Calculated properties

B2 CoAl in Pm-3m, +1% biaxial strain in the (111) plane by DFT (LDA) → theoretical band gap Eg 0.0 eV; vs experiment: unstrained CoAl (Pm-3m): band gap 0 eV (metallic, no gap)
Sr2SnTe3 in C2/m by DFT-HSE06 → theoretical band gap Eg 1.9 eV